At the PET-OMat-S (machine-learned potential) level, Cs2CdPb in Cmcm shows a shear modulus (Hill average) of 4.28 GPa, a Young's modulus (Hill average) of 11.01 GPa, a Poisson's ratio (Hill average) of 0.285, a longitudinal speed of sound in a polycrystal of 1.721 km/s, a transverse speed of sound in a polycrystal of 0.943 km/s and an elastic Debye temperature of 84.70 K.
At the HISS level, Au3Al3SeS5 in Cm shows a shear modulus (Hill average) of 33.77 GPa, a Young's modulus (Hill average) of 89.86 GPa, a highest zone-centre vibration of the computed cell of 476.3 cm⁻¹, an energy of mixing from AuAlS2 and AuAlSe2 in the R-3m structure of 8.276 meV/atom, a Poisson's ratio (Hill average) of 0.330 and a longitudinal speed of sound in a polycrystal of 4.571 km/s.
At the SevenNet-l3i5 (machine-learned potential) level, Y4In5Se3 in C2/m shows a shear modulus (Hill average) of 16.33 GPa, a Young's modulus (Hill average) of 44.78 GPa, a highest zone-centre vibration of the computed cell of 170.2 cm⁻¹, a Poisson's ratio (Hill average) of 0.371, a longitudinal speed of sound in a polycrystal of 3.513 km/s and a transverse speed of sound in a polycrystal of 1.590 km/s.
According to Stillinger-Weber (force field), ordered Cd0.25Zn0.5Hg0.25S0.25Te0.75 in Amm2 has a shear modulus (Hill average) of 21.76 GPa, a Young's modulus (Hill average) of 57.89 GPa, a highest zone-centre vibration of the computed cell of 399.2 cm⁻¹, an energy of mixing from CdHg3STe3 and CdZn3STe3 in the Amm2 structure of 8.205 meV/atom, a Poisson's ratio (Hill average) of 0.330 and a longitudinal speed of sound in a polycrystal of 3.707 km/s.
According to GGA-PBEsol, RbK2Br3 in P1 has a shear modulus (Hill average) of 6.96 GPa, a Young's modulus (Hill average) of 18.00 GPa, an energy of mixing from RbBr and KBr in the R3m structure of 3.770 meV/atom, a Poisson's ratio (Hill average) of 0.293, a longitudinal speed of sound in a polycrystal of 2.805 km/s and a transverse speed of sound in a polycrystal of 1.517 km/s.
According to PET-OMat-S (machine-learned potential), InAlSe2 in P-1 has a shear modulus (Hill average) of 7.52 GPa, a Young's modulus (Hill average) of 18.37 GPa, a Poisson's ratio (Hill average) of 0.222, a longitudinal speed of sound in a polycrystal of 2.231 km/s, a transverse speed of sound in a polycrystal of 1.333 km/s and an elastic Debye temperature of 142.3 K.
At the SevenNet-l3i5 (machine-learned potential) level, ordered Zn0.5Cd1.5GaNO2 in P1 shows a shear modulus (Hill average) of 39.06 GPa, a Young's modulus (Hill average) of 105.8 GPa, a highest zone-centre vibration of the computed cell of 675.5 cm⁻¹, an energy of mixing from Zn2GaNO2 and Cd2GaNO2 in the Cmc21 structure of 6.731 meV/atom, a Poisson's ratio (Hill average) of 0.355 and a longitudinal speed of sound in a polycrystal of 5.308 km/s.
At the MACE-MPA-0 (machine-learned potential) level, NbIr3AlSi in I4/mmm shows a shear modulus (Hill average) of 116.1 GPa, a Young's modulus (Hill average) of 305.8 GPa, a highest zone-centre vibration of the computed cell of 400.8 cm⁻¹, an energy of mixing from NbIr3Al2 and NbIr3Si2 in the P4/mmm structure of -8.168 meV/atom, a Poisson's ratio (Hill average) of 0.317 and a longitudinal speed of sound in a polycrystal of 5.535 km/s.
According to SevenNet-0 (machine-learned potential), IrCo9 in P-6m2 has a shear modulus (Hill average) of 70.58 GPa, a Young's modulus (Hill average) of 189.1 GPa, an elastic constant C11 of 324.2 GPa, an elastic constant C12 of 202.0 GPa, an elastic constant C13 of 108.0 GPa and an elastic constant C33 of 303.6 GPa.
At the PET-OMAD-S (machine-learned potential) level, CaV2Ga4 in I4/mmm shows a shear modulus (Hill average) of 68.41 GPa, a Young's modulus (Hill average) of 168.7 GPa, an elastic constant C11 of 187.7 GPa, an elastic constant C12 of 68.75 GPa, an elastic constant C13 of 64.32 GPa and an elastic constant C33 of 178.1 GPa.
According to EAM (force field), Pt4Cu5Al in P-1 has a shear modulus (Hill average) of 43.02 GPa, a Young's modulus (Hill average) of 118.6 GPa, a Poisson's ratio (Hill average) of 0.379, a longitudinal speed of sound in a polycrystal of 3.897 km/s, a transverse speed of sound in a polycrystal of 1.722 km/s and an elastic Debye temperature of 246.9 K.
According to PET-OMAD-S (machine-learned potential), Au2CuSn3 in C2/m has a shear modulus (Hill average) of 26.33 GPa, a Young's modulus (Hill average) of 71.65 GPa, a Poisson's ratio (Hill average) of 0.360, a longitudinal speed of sound in a polycrystal of 3.360 km/s, a transverse speed of sound in a polycrystal of 1.569 km/s and an elastic Debye temperature of 190.5 K.
At the PET-OMat-S (machine-learned potential) level, GaAl4AsSb4 in R3m shows a shear modulus (Hill average) of 28.37 GPa, a Young's modulus (Hill average) of 71.44 GPa, an elastic constant C11 of 91.40 GPa, an elastic constant C12 of 30.85 GPa, an elastic constant C13 of 24.90 GPa and an elastic constant C33 of 101.0 GPa.
At the PET-OMat-S (machine-learned potential) level, Co4Ni2Al9 in R3 shows a shear modulus (Hill average) of 75.55 GPa, a Young's modulus (Hill average) of 190.8 GPa, a highest zone-centre vibration of the computed cell of 392.9 cm⁻¹, an energy of mixing from Co2Al3 and Ni2Al3 in the P-3m1 structure of -4.123 meV/atom, a Poisson's ratio (Hill average) of 0.263 and a longitudinal speed of sound in a polycrystal of 6.986 km/s.
At the PET-OMAD-S (machine-learned potential) level, ordered Zr0.5Ti1.5Ge in Fmm2 shows a shear modulus (Hill average) of 55.07 GPa, a Young's modulus (Hill average) of 143.5 GPa, an elastic constant C11 of 153.7 GPa, an elastic constant C12 of 117.9 GPa, an elastic constant C13 of 76.54 GPa and an elastic constant C33 of 248.4 GPa.
At the MACE-MPA-0 (machine-learned potential) level, Hf2Nb2TaTi3C8 in P1 shows a shear modulus (Hill average) of 200.6 GPa, a Young's modulus (Hill average) of 488.1 GPa, a highest zone-centre vibration of the computed cell of 720.4 cm⁻¹, an energy of mixing from HfNbTi2C4 and HfNbTa2C4 in the C2/m structure of -12.64 meV/atom, a Poisson's ratio (Hill average) of 0.216 and a longitudinal speed of sound in a polycrystal of 7.884 km/s.